DFT results

At the r2SCAN level, the (010) face of Ba5Ru2O11 (space group C2/c) (Ba (out of Ba3Ru2) termination above O, 4 O, Ba2Ru2 (out of Ba3Ru2) and 2 O) shows an outward shift δz of outer Ba atoms with respect to mid-slab of -0.34 angstrom. According to r²SCAN+rVV10, the (10-10) surface of Zn5Te4Se (space group P3m1) (ending in Zn5Te5 over Zn5Te3Se2, from the bulk band edges) has an EA of 4.30 eV. According to HSE06, the (111) face of PbLi4O4 (space group Cmcm) (O termination above 3 Li, from the bulk band edges) has an EA of 3.96 eV. According to r2SCAN, the (010) face of PdCaSi (space group P2_1/c) (PdCaSi termination above PdCaSi) has a directionally averaged tensile surface stress of 1.0 N/m. At the HSE06 level, Ag vacancy in Ag3SbS4 (space group I-42m) (site 2a at 0 0 0) shows a charge-state transition level (0/-) referenced to the VBM of 0.08 eV and a charge-state transition level (0/-) under the CBM of 1.08 eV. According to r²SCAN with HSE06 band edges, V vacancy in CaZrV2O8 (space group I-4m2) (site 2b at 0 0 0.5) has a charge-state transition level (3+/2+) referenced to the VBM of 0.85 eV, a charge-state transition level (3+/2+) under the CBM of 3.13 eV, a charge-state transition level (2+/+) referenced to the VBM of 1.78 eV, a charge-state transition level (2+/+) under the CBM of 2.20 eV, a charge-state transition level (+/-) referenced to the VBM of 2.41 eV and a charge-state transition level (+/-) under the CBM of 1.57 eV. According to r²SCAN+rVV10 with HSE06 band edges, Se-site F in ordered MoSe1.5S0.5 (space group P3m1) (site 1a at 0 0 0.62, in the growth that favours it most) has a formation energy in the +1 charge state with the Fermi level at the valence band maximum of 0.69 eV, a formation energy in the 0 charge state with the Fermi level at the valence band maximum of 1.45 eV and a formation energy in the -1 charge state with the Fermi level at the valence band maximum of 2.88 eV. At the r²SCAN+rVV10 level, a neutral Sc vacancy in rocksalt BiSc (Sc-rich) shows a formation energy before relaxation of 3.19 eV and a Δμ_tot of 0.0 Bohr magnetons.